Calculated properties

| Crystal | Case | Functional | Remark | Gibbs energy barrier at 25 °C (largest rise from the reactants or any minimum reached first) [kJ/mol] | Log10 of the Eyring rate per bond in s⁻¹ (25 °C, 1 mol/L of etchant) |
|---|---|---|---|---|---|
| the aqueous cleavage of the Ge-H bond of Ge(GeH3)3-H (a cluster model of germanium) by HF2⁻ | 3 further explicit waters, etchant at 1 mol/L, direct path with no adduct | ωB97M-V/C-PCM//B3LYP-D4 | this method missed its lab check; ωB97M-V's barriers for Ge and SiGe are far above those from measured etch rates | 141.4 | -12.0 |